Simulation summary

| Crystal | System | Theory | Remark | Wave number (harmonic) [1/cm] |
|---|---|---|---|---|
| otherwise H-covered Si(110) | band of the twist of SiH2 bonded to C and Si (mixed with the rock of CH3 bonded to Si; bend of SiH bonded to three Si; one mode per cell) at the reacting site after the step SiH3CH3(g) → SiH2CH3* + H* (at two bonded surface atoms (bare Si and bare Si)), 1.3 nm² cell | DFT (PBEsol) | the product may have lower forms | 579 |
| hydroxylated α-cristobalite SiO2(101) (single silanols, 4.9 OH/nm²) | gain peak (mostly the O-H stretch of weakly hydrogen-bonded OH bonded to Si; the higher in wavenumber of 2 such) in the infrared difference spectrum (after less before, reacting groups only, field normal to the surface, 20 cm-1 line width) of the step Hf-O-H* + ZrCl4 → Hf-O-ZrCl3* + HCl (earlier: HfCl4 binds at O-H and loses Cl as HCl, then H2O replaces the grafted group's Cl with OH, releasing HCl (three times)), 1.6 nm² supercell | r²SCAN+rVV10 | such values missed their lab check in r2SCAN+rVV10; the product may have lower forms | 3695 |